First-principles data

r²SCAN gives Co4PdPt4 (I4/mmm, No. 139) a real relative permittivity (n² − k²) at 633 nm of -18 and an imaginary part of the dielectric constant at a wavelength of 633 nm of 26.